* MgZn3Se4 in Pm-3m: LDA bulk elastic modulus 84 GPa
* tetragonal LaRu₂Si₂ in I4/mmm: revPBE mean density of states in a window of roughly ±0.2 eV centred on EF 0.447 states/eV per atom
* hexagonal MoVS₂Te₂ in P6̄m2: PBE+D3(BJ) mean density of states in a window of roughly ±0.2 eV centred on EF 0.420 states/eV per atom, spin polarization around the Fermi energy -32.84 %, largest local magnetic moment (spin contribution) 0.656 Bohr magnetons
* orthorhombic Fe₄Co₃Ni in Cmmm: r2SCAN mean density of states in a window of roughly ±0.2 eV centred on EF 0.762 states/eV per atom, spin polarization around the Fermi energy -65.60 %, largest local magnetic moment (spin contribution) 3.052 Bohr magnetons
* CdZnS2 in P3m1: PBE bulk elastic modulus 59 GPa
* trigonal La₂Y₂Lu₂O₉ in P3m1, uniaxial strain ε = -2.4% along [0001]: MACE-MPA-0 (machine-learned potential) V/N 14.2 Å^3/atom
* LiHSbNbO6 in R3: PBE V/N 9.9 Å^3/atom
* rhombohedral LuSnPBr in R3m: rVV10 V/N 28.1 Å^3/atom
* diamond cubic elemental silicon in Fd3̄m: rev-vdW-DF2 VRH Poisson's ratio 0.206, HV (empirical estimate) 9.832 GPa, isotropic aggregate VP 8.748 km/s, transverse wave speed cT in a polycrystalline solid 5.325 km/s, Debye temperature (elastic) 641.9 K [experimental value: Poisson's ratio 0.23 (substrate), microindentation hardness 11.27 GPa, longitudinal speed of sound 8.4 km/s (298 K), transverse speed of sound 5.34 km/s, Debye temperature 630 K (approximate value)]
* tetragonal InBAs₂ in P4̄m2: PBE V/N 20.9 Å^3/atom
* monoclinic Cd₃ZnSe₂Te₂ in Cm, uniaxial strain ε = -1% along [001]: Stillinger-Weber (force field) V/N 29.2 Å^3/atom
* KO4Cl in I41/a: PBEsol directional harmonic mean hole mass ⟨1/mh*⟩⁻¹ 4.607 m_e